A neutral Ar interstitial in Ba3FeO4 [R-3c] (32-atom cell, from the pure elements) was studied in DFT (r2SCAN), where its formation energy equals 3.6 eV.

Within DFT (PBEsol), a Mn-on-Zn substitution (Mn_Zn) in LiNbO3-type zinc metatitanate (25% Mn) is found to have a net spin moment of the cell of 5.001 μB and a largest spin moment on one atom of 4.248 μB.

A Pt-on-Cu substitution (Pt_Cu) in Al3CuTi2 [P3m1, no. 156] (1 in 4) was studied in r²SCAN-L, where its substitution energy equals -1.7 eV.

Zn2SiGeP3Sb [P1, no. 1] was studied in optPBE-vdW, where its electron effective mass equals 0.18 m_e.

Within hybrid DFT (HSE06), Pd7Pt4Rh [P-3m1, no. 164] is found to have a density of states within about 0.4 eV of the Fermi level of 1.164 states/eV per atom.

Within PET-MAD-S 1.6+D3(BJ) (machine-learned potential), GaInSeTe [P3m1, no. 156] (remark: without LO-TO splitting) is found to have a highest zone-center phonon of 252 cm-1.

Within HSEsol, PtNb8 (110) [I4/mmm, no. 139] (13.7 Å film) (remark: doubtful: it includes the strain energy of another functional's geometry) is found to have a surface energy of 2.9 J/m2.

Hg3AgNb6 [Amm2, no. 38] was studied in HISS, where its calculated band gap equals 0.0 eV.

Within DFT (r2SCAN), ZrLi2Cs2Se4 [C222, no. 21] is found to have a lattice constant a of 6.382 Å, a lattice constant b of 14.33 Å and a lattice constant c of 6.369 Å.

Within hybrid DFT (HSE06), Ge8Ru2AsP7 [P1, no. 1] (far pair) is found to have a lattice constant a of 8.912 Å, a lattice constant b of 9.473 Å, a lattice constant c of 9.833 Å and a shortest distance between the two As atoms of 4.828 Å.

A Pb-on-In substitution (Pb_In) in InAgMg2Te4 [I-42m, no. 121] (1 in 5) was studied in DFT (PBEsol) (remark: doubtful: the moment doesn't fit the electron count, so bands are partly filled on this k-mesh), where its net spin moment of the cell equals 0.843 μB and its largest spin moment on one atom equals 0.090 μB.

Within mBEEF, a neutral S vacancy (site 1 of 3) in a sheet of Nb2RhS6 (45-atom cell, from the pure elements) (remark: doubtful: it includes the strain energy of another functional's geometry) is found to have a formation energy of 1.5 eV.

Within DFT (r2SCAN), Mo2W2Nb3 (10-11) [R-3m, no. 166] (11.5 Å film) is found to have a mean distance to the nearest neighbour of 2.655 Å, a distance between the film's outermost nuclei of 10.36 Å and a shortest distance between two atoms of 2.475 Å.

The (111) face of vacancy-ordered double perovskite rubidium hexaiodopalladate(IV) (12.8 Å film) was studied in LAK (remark: doubtful: it includes the strain energy of another functional's geometry), where its surface energy equals 0.1 J/m2.

A neutral vacant Cu site (Va_Cu) in CuScCaS2Te [Cmcm, no. 63] (36-atom cell) was studied in GAM, where its calculated gap between filled and empty levels equals 0.000 eV.

An Ag-on-Cu substitution (Ag_Cu) in cuprous hexafluoroantimonate (CuSbF6) [P-31c, no. 163] (1 in 6) was studied in SOGGA, where its density of states within about 0.4 eV of the Fermi level equals 0.532 states/eV per atom.

Within DFT (r2SCAN), Ta2ZrGe6 [C222, no. 21] is found to have a formation energy of -0.3 eV/atom.

NiCsI3 (10-10) [P63/mmc, no. 194] (6.8 Å film) was studied in DFT (PBEsol) (remark: not the ground state), where its ionization potential equals 4.3 eV.

Within hybrid DFT (HSE06), In2Al5Sb7 [I-4m2] is found to have a calculated widest gap near the Fermi level of 1.641 eV and a calculated gap between filled and empty levels of 1.641 eV.

Within hybrid DFT (HSE06), the (010) surface of WAlO4 [P21/c] (4.5 Å film) (remark: doubtful: it includes the strain energy of another functional's geometry) is found to have a surface energy of 0.8 J/m2.

Within hybrid DFT (HSE06), a neutral P vacancy (site 2 of 6) in In4GaAlP6 [P3m1] (48-atom cell, from the pure elements) (remark: doubtful: it includes the strain energy of another functional's geometry) is found to have a formation energy of 2.7 eV.

Zn3Ir3Mg2 (010) [Amm2, no. 38] (5.9 Å film) was studied in hybrid DFT (HSE06), where its calculated band gap equals 0.0 eV.

Hg3ZnCd2S3Se3 [Cm, no. 8] was studied in DFT (PBEsol), where its volume equals 26 Å³/atom.

Within HSEsol, Al7BSb8 [Imm2] is found to have a calculated band gap of 0.7 eV.

Within WC, Y2La4C3Se3 [C2/m, no. 12] is found to have a calculated band gap of 0.0 eV.

When bulk CdSe (P63mc) is measured, the band gap is 1.74 eV (300 K). Within HSEsol, the (001) surface of CdSe [P42/mnm] (4.3 Å film) is found to have a calculated smallest direct gap of 3.244 eV.

RuW5Ta6 (001) [Immm, no. 71] (20.3 Å film) was studied in N12, where its work function equals 4.5 eV.

Within DFT (r2SCAN), PtNiSi4 [P4/mmm, no. 123] is found to have a volume of 15 Å³/atom.

In2Mg2Co [P4/mmm, no. 123] was studied in PET-OMat-S (machine-learned potential), where its formation energy equals 0.1 eV/atom.

Within hybrid DFT (HSE06), a film, in (111) orientation, of MoW (about 7 Å thick, with Nb for the outermost W) is found to have a density of states within about 0.2 eV of the Fermi level of 0.387 states/eV per atom.

Within DFT (r2SCAN), a Lu-on-Ba substitution (Lu_Ba) in Nb5Ba2O9 [P4/mmm, no. 123] (1 in 4) is found to have a density of states within about 0.4 eV of the Fermi level of 0.236 states/eV per atom.

Within DFT (PBEsol), MoAgLiO4 (100) [I-4, no. 82] (5.0 Å film) is found to have an electron affinity of 3.9 eV.